Computed values

LDA gives a neutral Bi vacancy (next to 2 Se and 4 Te) in a sheet of Bi4Sb2SeTe8 (30-atom cell) (remark: doubtful: the cell, or its vacuum, may be too small for this result) a vacuum work function of 5.5 eV. PBEsol gives a (10-10)-oriented surface of hexagonal intermetallic CaCuBi [P63mc] (15.9 Å film) a vacuum work function of 4.0 eV.